First-principles data

r2SCAN run on CeBiNTe2 (space group #129) finished: crystallographic density D_x = 7.18 g/cm3, E_hull (compound itself excluded from the hull) = 89 meV per atom, cohesion energy = 4.06 eV atom⁻¹
PBEsol run on Ni3GaGe2 (space group #191) finished: crystallographic density D_x = 7.88 g/cm3, E_hull (compound itself excluded from the hull) = 18 meV per atom, total density of states (TDOS) at E_F = 0.36 per eV per atom
r2SCAN run on Mg2CoRhO6 (space group #146) finished: crystallographic density D_x = 5.29 g/cm3, E_hull (compound itself excluded from the hull) = 103 meV per atom, cohesion energy = 4.79 eV atom⁻¹, total density of states (TDOS) at E_F = 0.43 per eV per atom
r2SCAN run on W4Re8Al8Si15Bi4Sb (space group #139) finished: crystallographic density D_x = 9.98 g/cm3, E_hull (compound itself excluded from the hull) = 28 meV per atom, cohesion energy = 5.43 eV atom⁻¹, total density of states (TDOS) at E_F = 0.13 per eV per atom
r2SCAN run on Y6Bi2O6Te (space group #139) finished: crystallographic density D_x = 6.55 g/cm3, E_hull (compound itself excluded from the hull) = 1 meV per atom, cohesion energy = 6.29 eV atom⁻¹, total density of states (TDOS) at E_F = 0.08 per eV per atom
r2SCAN run on IrGaSi (space group #64) finished: crystallographic density D_x = 10.72 g/cm3, E_hull (compound itself excluded from the hull) = -2 meV per atom, cohesion energy = 5.46 eV atom⁻¹
r2SCAN run on Li4ReO5 (space group I4/m) finished: crystallographic density D_x = 5.65 g/cm3, E_hull (compound itself excluded from the hull) = 33 meV per atom, cohesion energy = 4.88 eV atom⁻¹, total density of states (TDOS) at E_F = 0.10 per eV per atom
r2SCAN run on Ba3Ta2O7 (space group #139) finished: crystallographic density D_x = 8.15 g/cm3, cohesion energy = 6.58 eV atom⁻¹, total density of states (TDOS) at E_F = 0.23 per eV per atom
r2SCAN+rVV10 run on Ca2ZrNbO6 (space group P21/c) finished: crystallographic density D_x = 4.79 g/cm3, E_hull (compound itself excluded from the hull) = 54 meV per atom, cohesion energy = 6.79 eV atom⁻¹, total density of states (TDOS) at E_F = 0.09 per eV per atom
r2SCAN run on Au7InGa3Rh3O14 (space group #147) finished: crystallographic density D_x = 10.45 g/cm3, E_hull (compound itself excluded from the hull) = 43 meV per atom, cohesion energy = 4.26 eV atom⁻¹
r2SCAN run on Zn(OH)2·H2O (space group #159) finished: crystallographic density D_x = 2.22 g/cm3, E_hull (compound itself excluded from the hull) = 40 meV per atom
r2SCAN+rVV10 run on KAsS2 (space group #148) finished: crystallographic density D_x = 2.70 g/cm3, E_hull (compound itself excluded from the hull) = 35 meV per atom, cohesion energy = 3.28 eV atom⁻¹
PBEsol run on Li2PtGe2 (space group #166) finished: crystallographic density D_x = 8.31 g/cm3, E_hull (compound itself excluded from the hull) = 26 meV per atom, total density of states (TDOS) at E_F = 0.28 per eV per atom
r2SCAN+rVV10 run on LiBe2GaSe4 (space group #82) finished: crystallographic density D_x = 4.37 g/cm3, E_hull (compound itself excluded from the hull) = 30 meV per atom, cohesion energy = 3.87 eV atom⁻¹
r2SCAN run on CaMgZn4N4 (space group #164) finished: crystallographic density D_x = 5.49 g/cm3, E_hull (compound itself excluded from the hull) = 23 meV per atom, cohesion energy = 3.31 eV atom⁻¹
r2SCAN run on SnSb4As3 (space group #164) finished: crystallographic density D_x = 6.01 g/cm3, E_hull (compound itself excluded from the hull) = 19 meV per atom, cohesion energy = 2.76 eV atom⁻¹, total density of states (TDOS) at E_F = 0.11 per eV per atom
r2SCAN run on MgZn3GaAsSe4 (space group #160) finished: crystallographic density D_x = 4.83 g/cm3, E_hull (compound itself excluded from the hull) = 23 meV per atom, cohesion energy = 3.07 eV atom⁻¹
r2SCAN+D4 run on BNH (space group #8) finished: crystallographic density D_x = 1.59 g/cm3
r2SCAN run on GeAs2 (germanium diarsenide) (space group #26) finished: crystallographic density D_x = 4.65 g/cm3, E_hull (compound itself excluded from the hull) = 5 meV per atom, cohesion energy = 3.27 eV atom⁻¹
r2SCAN run on MgZn4InAlO8 (space group #14) finished: crystallographic density D_x = 5.34 g/cm3, E_hull (compound itself excluded from the hull) = 16 meV per atom, cohesion energy = 4.55 eV atom⁻¹
r2SCAN run on FeNi2BeB2 (space group #42) finished: crystallographic density D_x = 6.79 g/cm3, E_hull (compound itself excluded from the hull) = 131 meV per atom, cohesion energy = 5.23 eV atom⁻¹, total density of states (TDOS) at E_F = 0.50 per eV per atom
r2SCAN run on Mg12Ti3CO13N (space group P3m1) finished: crystallographic density D_x = 3.93 g/cm3, E_hull (compound itself excluded from the hull) = 15 meV per atom, cohesion energy = 5.55 eV atom⁻¹, total density of states (TDOS) at E_F = 0.09 per eV per atom
r2SCAN run on LiPdTe2 (space group #166) finished: crystallographic density D_x = 6.53 g/cm3, E_hull (compound itself excluded from the hull) = 160 meV per atom, cohesion energy = 3.06 eV atom⁻¹, total density of states (TDOS) at E_F = 0.63 per eV per atom
r2SCAN+D4 run on W2Si3As3S4 (space group #174) finished: crystallographic density D_x = 5.22 g/cm3, E_hull (compound itself excluded from the hull) = 23 meV per atom
r2SCAN+U run on Cu2CdO4 (space group P42/mmc) finished: crystallographic density D_x = 5.77 g/cm3, E_hull (compound itself excluded from the hull) = 175 meV per atom
r2SCAN run on MgAl2GeAs4 (space group #31) finished: crystallographic density D_x = 3.94 g/cm3, E_hull (compound itself excluded from the hull) = 14 meV per atom, cohesion energy = 3.51 eV atom⁻¹
r2SCAN run on RbBC4N4 (rubidium tetracyanoborate) (space group #88) finished: crystallographic density D_x = 1.79 g/cm3, E_hull (compound itself excluded from the hull) = 393 meV per atom, cohesion energy = 5.69 eV atom⁻¹ [lab value: density = 1.764 g/cm³ (tetragonal, calculated from X-ray cell)]
r2SCAN run on NaLaPt2O6 (space group #11) finished: crystallographic density D_x = 8.93 g/cm3, E_hull (compound itself excluded from the hull) = 26 meV per atom
r2SCAN run on CdInGeAsSeCl2 (space group #164) finished: crystallographic density D_x = 4.54 g/cm3, E_hull (compound itself excluded from the hull) = 33 meV per atom, cohesion energy = 2.97 eV atom⁻¹
PBEsol run on LaRu2Ga2B (space group #123) finished: crystallographic density D_x = 8.42 g/cm3, E_hull (compound itself excluded from the hull) = -94 meV per atom, total density of states (TDOS) at E_F = 0.26 per eV per atom
r2SCAN+D4 run on Cu4Zn3As2 (space group #139) finished: crystallographic density D_x = 7.89 g/cm3, E_hull (compound itself excluded from the hull) = 151 meV per atom, total density of states (TDOS) at E_F = 0.26 per eV per atom
r2SCAN run on VFe5AlSi3 (space group R3m) finished: crystallographic density D_x = 6.94 g/cm3, E_hull (compound itself excluded from the hull) = 1 meV per atom, cohesion energy = 4.90 eV atom⁻¹